First-principles data

| Compound | Space group | System | Method | Remark | Result |
|---|---|---|---|---|---|
| 2H-molybdenum(IV) selenide | No. 194 | P_Se defect, chemical potentials referenced to the elemental phases | rev-vdW-DF2 with HSE06 band edges | not checked against measurements | ΔH_f (E_F = E_VBM + E_g/2) 0.88 eV; most stable charge state with the Fermi level at midgap -1 e |
| gaseous SnH2(OMe2) | - | name: (dimethyl ether)dihydridotin | r2SCAN-D4//ωB97X-D3(BJ) | not checked against measurements | IP_vert 7.77 eV; adiabatic ionisation energy 7.23 eV; adiabatic EA with the anion optimized to a complex of weakly interacting fragments 0.87 eV; vertical electron detachment energy of the weakly bound anionic fragment complex 1.54 eV |
| A-lanthanum sesquioxide | - | Mo_i defect | r2SCAN with HSE06 band edges | a lower state may be missing; less sure for a partly filled d or f shell; r2SCAN misplaces the host's 4f levels; a charge may not be stable; the host's gap may be too narrow | (3+/2+) level relative to the valence band maximum 2.96 eV; (3+/2+) level's depth below the conduction band minimum 2.32 eV; (2+/+) level relative to the valence band maximum 3.02 eV; (2+/+) level's depth below the conduction band minimum 2.26 eV |
| the gas-phase dissociative electron attachment e⁻ + SiCl(NH2) → SiCl⁻ + NH2 | - | - | B2GP-PLYP-D3(BJ)//ωB97X-D3(BJ) | not checked against measurements | thermochemical threshold E_th(0 K) 3.29 eV |
| Al3Ta on Al-terminated Al3Ta(110) (thermal ALD, pulse order: Ta(CH3)3Cl2, Al(CH3CH(CH2)CH3)3) | - | doses: 10 Pa for 2 s then 100 Pa for 10 s, with 5 s purges | a mean-field microkinetic model on rev-vdW-DF2 (worse than guessing on published processes) | this model missed its lab check; growth from the precursor alone may be false; the model has no sink for the precursor's carbon, so any that stays limits growth; saturation is unsure, as dense layers rebuild the surface; growth, off the film's composition, with solid Al4C3 favoured; the co-reactant alone keeps depositing its own metal | net Al atom uptake per ALD cycle at 100 °C 26 atoms/nm²; net Ta atom uptake per ALD cycle at 100 °C 2.4 atoms/nm² |
| interstitial C at the asymmetric 52.2° grain boundary (3 -4 0)/(2 -11 10) (Σ75) in fcc Cu | - | site ranked 24 of 70 from the most stable by a learned potential, 1.04 solute atoms per nm² | RPBE | not checked against measurements | segregation energy relative to the most stable bulk Cu site (negative = bound) -0.38 eV |
| α-cristobalite SiO2(101) surface with 4.9 single silanol groups per nm² | - | C atom (in C12H31MoN4; bonded to N and 3 C; C-N 1.44 Å, C-C 1.54 Å) of the adsorbed product of the step O-H* + Mo(NtBu)2(NMe2)2 → O-Mo(NtBu)(NHtBu)(NMe2)2*, surface coverage 0.61 nm⁻² | HSE06 ΔSCF on r2SCAN+rVV10 geometries | its lab check passed, but had no case like this; the product may have lower forms | E_B(C 1s) (adsorbate-free surface E_vac = 0, calibrated to one experimental line) 292.16 eV |
| A15 V3Sb | Pm-3n | r2SCAN structure | r2SCAN + Boltzmann transport with a constant mean free path | this method missed its lab check; the bands' parts of the mean Hall coefficient nearly cancel, so unequal scattering could change even its sign | 1/(e·abs(mean R_H)) at 295 K 0.874 ×10²² cm⁻³; Hall-effect mobility at 295 K per nm of carrier mean free path 2.30 cm2/V·s |
| C on Si's site near the interface of SiO2 on 4H-SiC(1-100) | - | 1.1 Å into the 4H-SiC from interface 1, at a site bonded to 3 C + 1 O | HISS | one site in one model; a metastable level in HSE06; includes a wider rearrangement of the stack; its rebonding leaves an atom further out short of a bond; the same calculation in HSE06 missed its lab check | (+2/+1) charge transition level above the VBM of 4H-SiC 0.37 eV |
| CHC(C)C(CH3)CO adsorbate on Ru(10-15) | - | - | r2SCAN+rVV10//rev-vdW-DF2 | the same calculation in rev-vdW-DF2 missed its lab check | reaction energy to form it from the gases CH4, H2O and H2 5.66 eV |
| reaction Ti(CH3CH(CH3)O)4(NH3)* → Ti(CH3CH(CH3)O)4(NH2)* + H* on N/Ti-terminated TiN(100) | - | - | harmonic transition-state theory on rev-vdW-DF2 | this method missed its lab check on barriers; the barrier may be too low, as DFT didn't follow the whole path | log10 k_f(200 °C) in s⁻¹ -10.5; log10 k_f(300 °C) in s⁻¹ -6.3; log10 k_f(400 °C) in s⁻¹ -3.4; 300 °C reverse rate constant per site at unit coverages, log10(k/s⁻¹) -8.0 |
| zinc monoselenide (ZnSe) | No. 216 | As solute atom at an Se lattice site, coherent TB on (111),, rotational twin, charge state -1 | HSE06 on r2SCAN geometries | not checked against measurements | dopant segregation energy at the site closest to the fault plane, taken from the side of the polar fault with the lower dopant energy, negative values meaning segregation is favored 0.017 eV; dopant segregation energy at the most favorable site near the fault, taken from the side of the polar fault with the lower dopant energy, negative values meaning segregation is favored 0.004 eV |